Computed values

Calculations on a (110) thin film of Sc2HfCu (slab thickness of about 9 Å, surface indexed in the ordered cell) with HSE06 yield a work function of 3.13 eV.

Calculations on a potassium-for-lithium substitution (K_Li) in cubic Rb2LiCdF6 (Fm-3m) (1/4 substitution) with HSE06 yield a density of states within about 0.4 eV of the Fermi level of 0.397 states/eV per atom.

With MVS, we obtain for tetragonal SrMg2InGe(100) surface (I4mm) (6.8 Å thick layer) a density of states within about 0.2 eV of the Fermi level of 0.394 states/eV per atom.

With HISS, we obtain for cubic MgHfCuZn (F-43m) a density of states within about 0.2 eV of the Fermi level of 0.302 states/eV per atom and a mean Fermi velocity of 8.453 10⁵ m/s.

With r2SCAN, we obtain for a neutral Ru vacancy (site 1 of 3) in Ru3CuAl4 (P4/mmm) (32-atom cell) a density of states within about 0.4 eV of the Fermi level of 0.395 states/eV per atom.

With HSE06, we obtain for a neutral titanium antisite on the platinum site (Ti_Pt) in cubic TiTcPtAl (F-43m) (32 atoms per supercell) a computed widest gap near the Fermi level of 0.478 eV and a computed gap between filled and empty levels of 0.478 eV.

Calculations on a manganese-for-bismuth substitution (Mn_Bi) (site 2 of 2) in tetragonal Ba8Bi5Te (I-4) (1/10 substitution) with HSE06 yield a density of states within about 0.4 eV of the Fermi level of 0.076 states/eV per atom, a spin polarisation near the Fermi level of 57.21 %, a net spin moment of the cell of 6 μB and a largest spin moment on one atom of 5.287 μB.

Calculations on a neutral tin monovacancy (V_Sn) in orthorhombic MnSn2SbO8 (Cmmm) (24 atoms per supercell) with SCAN yield a density of states within about 0.4 eV of the Fermi level of 0.332 states/eV per atom, a spin polarisation near the Fermi level of 50.92 %, a net spin moment of the cell of 4.019 μB and a largest spin moment on one atom of 2.704 μB.

With v2-sregTM, we obtain for NiAs-type TiSe (P63/mmc) a density of states within about 0.2 eV of the Fermi level of 0.645 states/eV per atom and a mean Fermi velocity of 2.449 10⁵ m/s.

With WC, we obtain for the (100) surface of FeCo5Ni2 (I4/mmm) (3.5 Å film) a net moment of 1.70 μB/atom.

Calculations on a neutral Ag-on-Ni antisite (site 3 of 4) in Ni4AuAgIn6 (P2/m) (36-atom cell) with r2SCAN yield a mean outward shift of the defect site's first shell of neighbours of 0.079 Å and a largest shift of a host atom of 0.124 Å.

Calculations on tetragonal Sr4BiTe2Br(100) surface (I4/mmm) (13.2 Å thick layer) with HISS+SOC yield an ionization energy of 3.71 eV.